Computed values

When O2Se2Sr2Zr (I4/mmm) (on the lattice of Sr2ZrO2S2) is calculated with r2SCAN, the median energy of the optical transitions is 6.532 eV.